Computed values

- triclinic NbSbF10 in P-1, (0 1 0) slab: r2SCAN+rVV10 surface energy σ 0.11 J/m^2
- orthorhombic intermetallic GdMnNi2Cu2 in Imm2, (0 1 3) slab: DFT-r2SCAN surface energy σ 1.62 J/m^2
- rhombohedral intermetallic Na6LaBi3 in R-3m, (0001) slab: DFT-r2SCAN (remark: may be polar) surface energy σ 0.36 J/m^2
- tetragonal gallium telluride in I4/mcm, (1 1 0) slab: r2SCAN+rVV10 surface energy σ 0.27 J/m^2
- monoclinic gallium(III) selenide in C2/m, (2 0 1) slab: DFT-r2SCAN (remark: perhaps lowered by a distortion) surface energy σ 0.13 J/m^2
- cubic intermetallic La3Co8 in Im-3m, (3 1 0) slab: DFT-r2SCAN surface energy σ 1.10 J/m^2
- orthorhombic MgZnTe2 (magnesium zinc telluride) in Pna21, (2 1 0) slab: DFT-r2SCAN surface energy σ 0.30 J/m^2
- triclinic barium orthotellurate in P-1, (1 0 0) slab: DFT-r2SCAN surface energy σ 0.94 J/m^2